First-principles data

We ran DD-r²SCAN on Al replacing Si neighboring Si on the C site in 4H-silicon carbide (P6_3mc, #186) (on the quasi-cubic site of C and the quasi-cubic site of Si, net spin 1 μB at charge 0 and 0 μB at charge -1) (remark: the pair isn't bound at some charges; such values missed their lab check) and found that its 0 K emission peak width (FWHM) for capture of a CBM electron by the 0 charge state is 0.41 eV and its luminescence band width at 0 K for capture of a hole by the defect with charge -1 is 0.39 eV.
We ran HISS on vanadium (V, which isn't a vacancy) on Zr's site in monoclinic ZrO2 (P21/c) (net spin 2 μB at charge -1 and 3 μB at charge -2) (remark: the host also self-traps holes; such values missed their lab check) and found that its luminescence band width at 0 K for capture of a hole by the defect with charge -2 is 0.57 eV.